Simulation summary

| compound | space group | theory | electron effective mass [m_e] |
|---|---|---|---|
| GeOCl₂ | Pnna, No. 52 | r2SCAN+rVV10 | 0.72 |
| Bi₂Ca₃Te₆ | R3̄m, No. 166 | HSE06 with spin–orbit coupling | 0.18 |
| BiLa₃S₆ | Cmc2₁, No. 36 | r2SCAN+rVV10 | 1.10 |
| KMnBr2Cl | P4/mmm | r2SCAN+U+rVV10 | 0.34 |
| BeCs₄Sb₂ | R3̄m, No. 166 | r2SCAN+rVV10 | 0.38 |
| CuY₂RbS₄ | Cmcm, No. 63 | r2SCAN | 0.68 |
| Li6VO5Cl | F-43m | r2SCAN | 8.20 |
| Ba₂KP₅ | Cmc2₁, No. 36 | r2SCAN+rVV10 | 0.72 |